strontium iron nitride (SrFeN2), (110) surface slab, about 9 Å thick, orientation given in the ordered crystal's axes, with arsenic in place of the outermost nitrogen
functional: SOGGA
density of states within about 0.2 eV of the Fermi level: 0.559 states/eV per atom

thallium oxide (Tl2O) [R-3m], neutral interstitial Cu atom (Cu(i)), 24-atom supercell
functional: r²SCAN+rVV10
largest shift of a host atom: 0.842 Å

InAl3As2Sb2 [P3m1], (11-20) slab, 6.4 Å thick film
functional: r2SCAN
ionization potential: 5.28 eV

Bi2Sb2Se3Te3, neutral Sb-on-Te antisite (Sb(Te)) (3-fold site) in a sheet, 20-atom supercell
functional: TASK
net spin moment of the cell: 1 μB
largest spin moment on one atom: 0.168 μB

BaInTeO6 [P312], neutral In interstitial, 27-atom cell, from the pure elements
functional: MACE-MPA-0 (machine-learned potential)
formation energy: -5.33 eV

francium lithium magnesium telluride (FrLiMgTe2) [I-4m2], (100) slab, 11.5 Å thick film
functional: r²SCAN+D3(BJ)-ATM
remark: doubtful: the cells may differ in a second way, such as a distortion that only some of them made, so their differences needn't come from the stated change
electron affinity: 2.58 eV

Fe2Co intermetallic [I4/mmm], neutral Co-on-Fe antisite (Co(Fe)), 27-atom cell, Co-rich growth conditions
functional: r2SCAN
formation energy: -0.14 eV

Fe4ZnGa intermetallic [C2/m], (010) slab, 8.1 Å thick film
functional: PBEsol
density of states within about 0.2 eV of the Fermi level: 0.712 states/eV per atom
spin polarisation near the Fermi level: -21.25 %
largest spin moment on one atom: 2.519 μB

Ni13Au3 intermetallic [Amm2], Pt on the Au site (Pt(Au)) (next to 2 Au and 10 Ni), 1 in every 6 substituted
functional: LDA
remark: doubtful: it includes the strain energy of another functional's geometry
substitution energy: -0.70 eV

AuAg2In intermetallic [I-4m2], Cd on the In site (Cd(In)), 1 in every 8 substituted
functional: HSE06
substitution energy: -0.04 eV

KHBr2 [I4/mcm], S on the Br site (S(Br)), 1 in every 16 substituted
functional: PBEsol
substitution energy: 2.39 eV

tetragonal GeO2, Ni on the Ge site (Ni(Ge)), 1 in every 16 substituted
functional: DD-r²SCANH
theoretical gap between filled and empty levels: 3.359 eV

Cd5HgSeTe5 [P3m1], neutral missing Cd atom (v(Cd)) (site 4 of 5), 36-atom supercell
functional: LDA
remark: doubtful
net spin moment of the cell: 0.000 μB

uranium arsenide (UAs2) [P4/nmm], (100) slab, 3.9 Å thick film
functional: MACE-MPA-0 (machine-learned potential)
surface energy: 1.02 J/m²

TiMnRhCo intermetallic [F-43m], (110) slab, 4.2 Å thick film
functional: r2SCAN
remark: doubtful
theoretical band gap: 0.00 eV

Sc2IrPtIn4 intermetallic [Amm2]
functional: r2SCAN
density of states within about 0.4 eV of the Fermi level: 0.429 states/eV per atom

Sr2PtNiO6 [R-3], Pd substituting for Ni, 1 in 4
functional: PBEsol
substitution energy: 0.68 eV

SrRh2Sn2 intermetallic [P4/nmm], neutral missing Sr atom (v(Sr)), 30-atom supercell, elemental reference states
functional: PET-OMat-S (machine-learned potential)
formation energy: 3.17 eV

Au2In2SnBi intermetallic [R3m], (11-20) slab, 9.3 Å thick film
functional: vdW-DF3-opt2
work function: 4.41 eV

iridium palladium telluride (IrPd2Te6) [P-31m], (10-10) slab, 12.3 Å thick film
functional: r2SCAN
work function: 4.84 eV

Nb4V2Mo3 intermetallic [P-3m1], (11-20) slab, 9.0 Å thick film
functional: PBEsol
surface energy: 2.67 J/m²

Y2Rh2Zn intermetallic [Immm], (010) slab, 11.6 Å thick film
functional: r²SCAN+D3(BJ)
density of states within about 0.2 eV of the Fermi level: 0.516 states/eV per atom

mercury zinc telluride (HgZn3Te4) [Cm]
functional: Stillinger-Weber (force field)
lowest optical phonon at the zone centre (negative if imaginary): 47.70 cm⁻¹

Nb4Pd7Pt5 [Cm]
functional: PBEsol
theoretical band gap: 0.00 eV